According to dielectric-dependent r²SCAN hybrid on r²SCAN geometries, the C vacancy at the C-core 30° Shockley partial in the basal plane of SiC in P6$_{3}$mc, No. 186 (4H polytype, Burgers vector 1/3⟨1-100⟩, line along ⟨11-20⟩, glide plane (0001), core structure: glide set, with its core atoms paired along the line, one defect per 12.3 Å of line) (remark: the same calculation in r2SCAN missed its lab check in Si) has a segregation energy from the bulk (charge state +2) to the dislocation core (charge state 0), Fermi level at mid-gap, sign chosen so that positive means attraction of 3.62 eV. At the HSE06 on r²SCAN geometries level, Ni substituting for Ge at the 90° Shockley partial in Ge in Fd-3m, No. 227 (Burgers vector 1/6⟨112⟩, line along ⟨110⟩, glide plane (111), core structure: glide set, with the double-period reconstruction, one defect per 16.1 Å of line) (remark: the same calculation in r2SCAN missed its lab check in Si; an electronic state is unsure) shows an E$_{b}$ to the dislocation (E$_{b}$ > 0 attractive), E$_{F}$ − E$_{VBM}$ = 0.04 eV of 0.95 eV and an E$_{b}$ to the dislocation (E$_{b}$ > 0 attractive), E$_{F}$ − E$_{VBM}$ = 0.61 eV of 1.08 eV.